Computed values

1. zinc-blende GaAs (F-43m), Ga on As's site next to Si on As's site, charge 0, spin 1/2, about C1 symmetry, nucleus: Ga with 3 Ga at 2.39 to 2.52 Å, part of the defect and with the most spin: PBEsol on HSE06 geometries (remark: sensitive to the k-mesh; rough, as it's sensitive to the k-mesh; the isotropic part lacks core polarization) isotropic hyperfine parameter a(⁶⁹Ga) -25.1 MHz, axial hyperfine coupling constant b of ⁶⁹Ga (with A∥ = a + 2b) 55.9 MHz
2. α-alumina (R-3c, No. 167), Rh_i defect, charge +2, spin 1/2, about Ci symmetry, nucleus: O with 4 Al at 1.90 to 2.10 Å and 1 Rh at 2.01 Å, 2.01 Å from the atom with the most spin, mean of 4 alike: r²SCAN on HSE06 geometries ¹⁷O NQCC -3.37 MHz, net unpaired spin inside the atomic Voronoi polyhedron 0.009 electrons
3. hafnium oxide (HfO2) (Pca21, No. 29), H_i-F_O associate, charge -1, spin 1/2, on the O site with 3 Hf at a mean 2.10 Å, about C1 symmetry, nucleus: Hf with 1 H at 1.98 Å, 6 O at 2.07 to 2.58 Å and 1 F at 2.54 Å, with the most spin: r²SCAN on HSE06 geometries (remark: hardly checked against measurements for such a metal; this charge is never the stable one; the electron may be partly the host's own; the orbital term is left out, and may be large; the isotropic part lacks core polarization) ¹⁷⁷Hf isotropic hyperfine parameter a_iso 36.4 MHz, ¹⁷⁷Hf anisotropic hyperfine parameter b (A∥ = a + 2b) 4.67 MHz
4. α-cristobalite SiO2(101) with 4.9 Q³ silanols/nm², C atom (in C5H7NiO2; bonded to O and 2 C; one of 2 alike) of the adsorbed product of the step O-H* + Ni(acac)2 → O-Ni(acac)* + Hacac, coverage 0.61 per nm²: r²SCAN ΔSCF on r²SCAN+rVV10 geometries (remark: its lab check passed, but had no case like this; the product may have lower forms) EB(C 1s) (adsorbate-free surface E_vac = 0, calibrated to one experimental line) 292.69 eV